DFT results

When Ag1 I4 Sb1 (#74) is calculated with r2SCAN+rVV10, the net magnetization is 0.00 Bohr magnetons per atom.

When Rb2NiF4 (I4/mmm) is measured, the Néel temperature is 91 K. We ran r2SCAN linear response, Monte Carlo on K2NiF4-type Rb₂NiF₄ (transition: Néel) and found that its AFM transition temperature T_N from linear-response Jij is 111 K.

We ran r2SCAN+rVV10 on KRuN (P4/nmm) and found that its net magnetization is 0.00 Bohr magnetons per atom.

When Ac2 S4 Sr1 (#9) is calculated with r²SCAN, the density is 6.03 g/cm3, the energy above the convex hull of competing phases is -11 meV/atom and the atomization energy per atom is 5.48 eV per atom.

When Cl4 I3 Sb1 Ti1 (#147) is calculated with HSE, the calculated band gap is 2.34 eV.

When Al1 Mn1 Ni2 (#139) is calculated with r²SCAN, the calculated band gap is 0.00 eV.

We ran r²SCAN on Li2 O7 Ru2 Sr1 (#139) and found that its net magnetization is 0.00 Bohr magnetons per atom.

We ran r²SCAN on O6 Ra1 Sr2 Te1 (#82) and found that its density is 6.60 g/cm3 and its atomization energy per atom is 4.93 eV per atom.

When Al3 N1 O5 Si1 (#1) is calculated with r²SCAN, the cell volume per atom is 8.4 A^3/atom.

We ran r²SCAN on Ni1 O6 Rh1 Sr2 (#225) and found that its net magnetization is 0.50 Bohr magnetons per atom.

When C1 N1 Np1 Th1 (#129) is calculated with r²SCAN, the net magnetization is 0.00 Bohr magnetons per atom.

As measured, Co3O4 (Fd-3m) has a density of 6.07 g/cm³ (288 to 298 K). We ran r2SCAN+U+rVV10 on Co₃O₄ (tricobalt tetroxide) (#12) and found that its density is 5.11 g/cm3.

We ran r2SCAN+U on Mn2 Ni3 O8 Te1 (#166) and found that its heat of formation is -1.50 eV per atom.

When As2 Cs3 Mn1 (#72) is calculated with r2SCAN+rVV10, the cell volume per atom is 37.4 A^3/atom.

When Ir1 O6 Sc1 Sr2 (#14) is calculated with r²SCAN, the cell volume per atom is 12.7 A^3/atom.

In experiments on AuIn2 (Fm-3m), the density is 10.3 g/cm³. When AuIn2 (Fm-3m) is calculated with r²SCAN, the density is 9.99 g/cm3, the atomization energy per atom is 3.05 eV per atom and the DOS at EF is 0.328 per eV per atom.

We ran r2SCAN+U, with Eu²⁺ and U = 5 eV on Eu1 F1 I1 (#62) and found that its lowest empty 4f level in r2SCAN+U is 11.6 eV and its uppermost filled 4f level position calculated with r2SCAN + Hubbard U is 1.0 eV.

When Be3 Li1 Na1 O4 (#187) is calculated with r2SCAN+rVV10, the density is 1.82 g/cm3 and the atomization energy per atom is 5.25 eV per atom.

When Tl2AgCuTe2 (P21/m) is calculated with HSE, the calculated lowest direct bandgap is 1.25 eV.

We ran r²SCAN on Cd3 Cl2 O2 (#14) and found that its cell volume per atom is 18.5 A^3/atom.

When Ca2 O1 (#166) is calculated with r²SCAN, the cell volume per atom is 21.4 A^3/atom.

Experiment gives SnS (orthorhombic, Pnma) a band gap of 1.09 eV (300 K). When SnS (tin(II) sulfide) (#40) is calculated with HSE, the calculated band gap is 0.69 eV.

When B1 Re1 Ta1 (#63) is calculated with GGA-PBE, the density is 16.66 g/cm3, the atomization energy per atom is 7.91 eV per atom and the DOS at EF is 0.58 per eV per atom.

We ran HSE on Cs1 F3 Ru1 (#221) and found that its calculated lowest direct bandgap is 2.79 eV.